{"compound": "GaSbCl6", "space_group": "P21/c", "method": "r2SCAN+rVV10", "ΔE(VB1–VB2) [eV]": 0.00}
{"compound": "SrMg3TiN4", "space_group": "Cm", "method": "DFT-r2SCAN", "Bader partial charge averaged over Sr sites [e]": 1.49, "Bader partial charge averaged over Mg sites [e]": 1.67, "Bader partial charge averaged over Ti sites [e]": 1.94, "Bader partial charge averaged over N sites [e]": -2.11}
{"compound": "Y2ScZn", "space_group": "P4mm", "method": "DFT-r2SCAN", "volume dependence of the magnetic moment, ∂ln m/∂ln V": -0.28, "incompressibility K [GPa]": 51.3}
{"compound": "Zn2MnN3", "space_group": "Cmc21", "method": "r2SCAN shifted to the HSE06 gap", "computed absorption threshold measured from the band-gap energy [eV]": 0.10, "photon energy at which the direct absorption coefficient reaches 10 μm⁻¹ [eV]": 2.33, "α_dir(589 nm) [per μm]": 7.5, "limiting efficiency of a 0.5-micrometre-thick solar cell based on the direct absorption spectrum [%]": 27.9}